Computed values

When a (110)-oriented triclinic MgGe2O5 surface (P-1) (outermost layer O, subsurface O, O and O, from the bulk band edges) is calculated with HSE06, the ionization energy is 8.85 eV.

When a (102)-oriented tetragonal CuSrSF surface (P4/nmm) (outermost layer CuF, subsurface SrS, from the bulk band edges) is calculated with HSE06, the ionization energy is 4.25 eV.

When the (20-1) surface of CaGe4O9 (C2) (ending in O over Ge, from the bulk band edges) is calculated with HSE06, the ionization energy is 9.14 eV.

When the (11-20) surface of Zn2Mo3O8 (P63mc) (ending in O over half a plane of O and Mo, from the bulk band edges) is calculated with r²SCAN+U, the ionization energy is 6.01 eV. Experimentally, Zn2Mo3O8 (P63mc) has an ionisation energy of 6.3 eV (polycrystalline film, unintentionally n-type).

We ran r²SCAN+rVV10 on a (110)-oriented tetragonal SrBa3S4 surface (P4/mmm) (outermost layer SrBa3S4, subsurface SrBa3S4, from the bulk band edges) and found that its ionization energy is 4.65 eV.

We ran HSE06 on a (001)-oriented orthorhombic Nb2SrKO6F surface (Immm) (outermost layer K, subsurface 2 O, from the bulk band edges) and found that its ionization energy is 5.44 eV.

We ran r²SCAN+rVV10 on a (102)-oriented L-SbOF surface (outermost layer half a plane of Sb, subsurface F (out of OF), O and Sb, from the bulk band edges) and found that its ionization energy is 5.36 eV.

When a (100)-oriented monoclinic Sn2Zn2SbP3 surface (C2) (outermost layer half a plane of SbP, subsurface Sn, from the bulk band edges) is calculated with HSE06, the ionization energy is 5.21 eV.

We ran r²SCAN on a (0001)-oriented rhombohedral NaBS2 surface (R-3c) (outermost layer NaBS2, subsurface NaBS2, from the bulk band edges) and found that its ionization energy is 5.44 eV.

We ran r²SCAN on a (11-20)-oriented hexagonal AuLa3SiS7 surface (P6_3) (outermost layer La, subsurface S, La and 2 S, from the bulk band edges) and found that its ionization energy is 4.18 eV.

We ran r²SCAN on a (001)-oriented orthorhombic SrGe2 surface (outermost layer Sr, subsurface 2 Ge, from the bulk band edges) and found that its ionization energy is 3.08 eV.

When a (110)-oriented tetragonal PdK2RbF5 surface (P4/mbm) (outermost layer half a plane of Rb2F2, subsurface K, from the bulk band edges) is calculated with HSE06, the ionization energy is 6.75 eV.

When a (110)-oriented tetragonal SnBe2SiP4 surface (I-4) (outermost layer BeSnP2, subsurface P, from the bulk band edges) is calculated with HSE06, the ionization energy is 5.62 eV.

When a (0001)-oriented rhombohedral Sb2SeS2 surface (R-3m) (outermost layer S, subsurface Sb, from the bulk band edges) is calculated with r²SCAN+rVV10, the ionization energy is 5.77 eV.

When a (201)-oriented orthorhombic PbO surface (outermost layer Pb, subsurface half a plane of O and Pb, from the bulk band edges) is calculated with r²SCAN+rVV10, the ionization energy is 5.20 eV.

We ran HSE06 on a (10-12)-oriented trigonal AgYTe2 surface (P3m1) (outermost layer AgTe, subsurface Y, from the bulk band edges) and found that its ionization energy is 5.41 eV.

We ran HSE06 on a (100)-oriented rutile SnO2 surface (outermost layer O, subsurface Sn, from the bulk band edges) and found that its ionization energy is 9.31 eV. Experiment gives SnO2 (P42/mnm) an ionisation energy of 7.9 eV (valence band maximum relative to vacuum).

We ran HSE06 on the (101) surface of MgZnSe2 (I-42d) (ending in half a plane of Se over Zn, from the bulk band edges) and found that its ionization energy is 7.34 eV.

When the (100) surface of Ca4Al2Si2O11 (C2) (ending in half a plane of O over Ca, from the bulk band edges) is calculated with r²SCAN, the ionization energy is 7.00 eV.

We ran r²SCAN on a (110)-oriented tetragonal Rh2SrF11 surface (I4/mcm) (outermost layer RhF4, subsurface F, from the bulk band edges) and found that its ionization energy is 6.28 eV.

We ran r²SCAN on a (110)-oriented orthorhombic Mg2BO3F surface (Pnma) (outermost layer half a plane of O, subsurface B, from the bulk band edges) and found that its ionization energy is 6.41 eV.

We ran r²SCAN on the (210) surface of tetragonal BaTiO3 (P4mm) (ending in half a plane of BaO over TiO2, from the bulk band edges) and found that its ionization energy is 5.18 eV.

When the (10-10) surface of BaMn2F6 (P-31m) (ending in half a plane of BaF2 over Mn, from the bulk band edges) is calculated with r²SCAN+U, the ionization energy is 5.56 eV.

We ran HSE06 on a (001)-oriented triclinic Bi2S6O21 surface (P-1) (outermost layer O, subsurface O and S, from the bulk band edges) and found that its ionization energy is 10.33 eV.

When a (131)-oriented monoclinic Sc2Se3 surface (C2/c) (outermost layer Sc2Se3, subsurface Sc2Se3, from the bulk band edges) is calculated with HSE06, the ionization energy is 5.59 eV.

When a (101)-oriented tetragonal Pd4Ti2HfSb4 surface (I-42m) (outermost layer half a plane of Sb, subsurface Pd, from the bulk band edges) is calculated with HSE06, the ionization energy is 4.79 eV.

When a (310)-oriented sillenite Bi12GeO20 surface (outermost layer Bi (out of Bi2O3), subsurface half a plane of O, 3 O, half a plane of O, O, BiO3 (out of Bi2O3) and BiO, from the bulk band edges) is calculated with HSE06, the ionization energy is 5.81 eV.

When a (001)-oriented triclinic C5H5CoN5O3 surface (P-1) (outermost layer H, subsurface HO, from the bulk band edges) is calculated with HSE06, the ionization energy is 5.88 eV.

When a (110)-oriented orthorhombic NbGd3O7 surface (Cmcm) (outermost layer half a plane of O, subsurface 3 O, from the bulk band edges) is calculated with HSE06, the ionization energy is 7.53 eV.

We ran r²SCAN+rVV10 on a (110)-oriented cubic Ga7InSb8 surface (F-43m) (outermost layer Ga4Sb4, subsurface InGa3Sb4, from the bulk band edges) and found that its ionization energy is 4.66 eV.

We ran HSE06 on the (011) surface of In2O3 (Pbca) (ending in half a plane of O over In (out of In2O), InO (out of In2O), half a plane of O and In, from the bulk band edges) and found that its ionization energy is 7.31 eV. When In2O3 (Ia-3) is measured, the ionisation energy is 8.15 eV.

We ran HSE06 on the (311) surface of AlMoO4 (Cmmm) (ending in O over O and AlMo, from the bulk band edges) and found that its ionization energy is 7.49 eV.